compound; symmetry; system; theory; remark; result
Pd6InSn; No. 187; -; DFT (r2SCAN); -; D(E) averaged from about 0.4 eV below to about 0.4 eV above EF 0.457 states/eV per atom
Pd7Cu; No. 225; neutral palladium vacancy (next to 2 Cu and 10 Pd), 32 atoms/cell; DFT (PBEsol); doubtful; D(E) averaged from about 0.4 eV below to about 0.4 eV above EF 1.397 states/eV per atom
Hf2Fe3Al; No. 194; molybdenum at the hafnium position, sublattice concentration 1/12; v2-sregTM; -; "D(E) averaged from about 0.4 eV below to about 0.4 eV above EF 0.629 states/eV per atom; spin polarization around the Fermi energy 12.16 %; net spin magnetisation per cell 22.59 μ_B; maximum local spin moment 1.577 μ_B"
BaNi4Ga6; P-6m2; neutral Ga vacancy (12-fold site), 33-atom cell; HISS; -; D(E) averaged from about 0.4 eV below to about 0.4 eV above EF 0.328 states/eV per atom
UMoC2; No. 62; tungsten at the molybdenum position, 25% W substitution; DFT (PBEsol); -; D(E) averaged from about 0.4 eV below to about 0.4 eV above EF 0.923 states/eV per atom
TiMoSe3Te; No. 156; sulfur at the selenium position (site 2 of 3), sublattice concentration 1/12; optB88-vdW; -; D(E) averaged from about 0.4 eV below to about 0.4 eV above EF 0.383 states/eV per atom
RuPt2CuAl2; No. 115; -; DFT (LDA); -; D(E) averaged from about 0.4 eV below to about 0.4 eV above EF 0.717 states/eV per atom
CuGa2Te4; No. 111; -; DFT (PBEsol); -; D(E) averaged from about 0.4 eV below to about 0.4 eV above EF 0.429 states/eV per atom
TaMo4Se10; No. 1; -; BEEF-vdW; -; D(E) averaged from about 0.4 eV below to about 0.4 eV above EF 0.386 states/eV per atom
V5Se4; I4/m; -; HSE12; -; D(E) averaged from about 0.4 eV below to about 0.4 eV above EF 0.380 states/eV per atom
TaRhZn2; No. 99; neutral tantalum vacancy, 32 atoms/cell; hybrid DFT (HSE06); -; D(E) averaged from about 0.4 eV below to about 0.4 eV above EF 0.343 states/eV per atom
Hf3ZrO; No. 221; nitrogen at the oxygen position, sublattice concentration 1/8; OFR2; -; D(E) averaged from about 0.4 eV below to about 0.4 eV above EF 0.743 states/eV per atom